Calculated properties

According to HSEsol, Y replacing Al neighboring Zn replacing Al (Y_Al–Zn_Al) in α-Al2O3 (global-minimum configuration found for each charge state) (remark: its two charges lie on unlike sites or axes; not checked against measurements) has a (0/1-) level relative to the valence band maximum of 1.28 eV, a pressure coefficient of the (0/-1) transition level relative to the valence band maximum of 10 meV/GPa and a pressure coefficient of E_C − ε(0/-1) of 39 meV/GPa. At the r²SCAN+rVV10 level, the etch step (*NH)2(*O)Si(OH) + HF(g) + H2O(g) → (*NH)(*O)SiF(OH) + *NH2 + H2O(g) (HF breaking the Si-N back bond, with H2O as the proton's relay) on a-Si2N2O slab carrying 1.7 NH2, 3.4 OH and 3.4 NH per nm² of surface (1.18 nm² slab cell, reaction at the Si with starting bonds of 1.62 and 1.66 Å to O and 1.70 and 1.73 Å to N, of which the 1.73 Å one is cleaved) (remark: not checked against measurements; one patch of a glass that a learned potential made; one site of one small amorphous model; the surface is metastable, as it has a lower form) shows a simultaneous adsorption energy of both reactant molecules (below zero when bound) of -1.68 eV. According to PBEsol, Mn 3-atom cluster supported on TiN(111) with a complete F layer occupying the next layer of N sites (adsorption only, no surface reaction) (remark: the same calculation in r2SCAN+rVV10 missed its lab check; rests on an intact structure that is metastable against reacting with the surface; its magnetic state differs between methods; an idealized termination) has an E(heaped or upright) − E(flat-lying) of -0.36 eV. At the HSE06 level, Sr replacing Hf neighboring Sr replacing Hf (Sr_Hf–Sr_Hf) in polar orthorhombic HfO2 (Pca2_1, no. 29) (charge 0, spin 1, about C1 symmetry, nucleus: O with 2 Hf at 2.02 to 2.07 Å, 1 O at 2.23 Å and 1 Sr at 2.57 Å, 3.14 Å from the atom with the most spin) (remark: the electron may be partly the host's own) shows an isotropic part of the ¹⁷O hyperfine tensor of -25.9 MHz, an electron–nuclear dipolar coupling constant T for ¹⁷O (A∥ = A_iso + 2T) of -40.8 MHz, a ¹⁷O NQCC of -8.70 MHz, a quadrupole asymmetry parameter of 0.43, a net unpaired spin inside the atomic Voronoi polyhedron of 0.512 electrons and a s-orbital spin population in the atom's PAW sphere of 0.010 electrons. According to HSE06, C replacing N neighboring Si replacing Al (C_N–Si_Al) in wurtzite AlN (P6_3mc, no. 186) (charge +1, spin 1/2, about Cs symmetry, nucleus: Al with 3 N at 1.87 to 1.91 Å and 1 C at 1.99 Å, 1.99 Å from the atom with the most spin, mean of 2 alike) has a ²⁷Al quadrupolar coupling constant of 3.81 MHz, a quadrupole asymmetry parameter of 0.37, a net unpaired spin inside the atomic Voronoi polyhedron of 0.012 electrons, a s-orbital spin population in the atom's PAW sphere of -0.002 electrons, a PAW-sphere p spin population of the atom of 0.003 electrons and an integrated d spin density inside the atomic PAW sphere of 0.005 electrons. At the LAK on r²SCAN geometries level, an In atom (bonded to 6 O; to 5 O without the defect; 3.50 Å from the defect) at interstitial H (charge -1; as a hydroxyl; nearest metals Zn at 2.4 Å, Zn at 2.6 Å, Zn at 2.7 Å, Zn at 2.9 Å and Zn at 3.0 Å) in amorphous In-Zn-O with In:Zn = 1:5 (remark: such values missed their lab check, which had only other elements; a learned potential made the glass; it may ionize in a larger cell; metals trap two of the electrons, and in HSE06 such forms are almost never as stable as charge +1; the sign means little, as η is near 1) shows a QCC C_Q for In-115 of 198 MHz. According to r²SCAN, Ca replacing Ga neighboring Mn replacing Ga (Ca_Ga–Mn_Ga) in wurtzite GaN (global-minimum configuration found for each charge state) (remark: not checked against measurements) has a lowest of the three principal elastic dipole components, charge -1, Fermi level pinned to the VBM (positive = lattice dilation) of 11.2 eV, an intermediate principal value of the force dipole tensor (elastic dipole, positive for dilation of the crystal) in the -1 charge state, E_F at the valence band top of 15.6 eV and a largest principal value of the elastic dipole tensor in charge state -1 with the Fermi level at the VBM (positive for lattice expansion) of 16.9 eV. According to ωB97M-V/SMD//B3LYP-D4, the aqueous oxidation of the In-Sb bond of InCl2(H2O)-SbH2 (a cluster model of InSb) by Br2 (3 further explicit waters, etchant at 1 mol/L, an alternative to the lowest path found, one-step oxidation) (remark: this method missed its lab check; the metal has fewer neighbors than in many solids, so may react far more easily than its film; the metal may hold too few waters; ωB97M-V's barriers on metals are below measured ones) has a ΔG‡(25 °C, largest rise from reactants or any earlier minimum) of 35.7 kJ/mol.